When ZnMo2O7 (P21) is calculated with DFT (r2SCAN), the refractive index for light polarized along the b axis is 1.839, the n for E ∥ (θ = 74° from z, φ = 180° from x) is 1.884 and the n for E ∥ (θ = 16° from z, φ = 0° from x) is 1.938.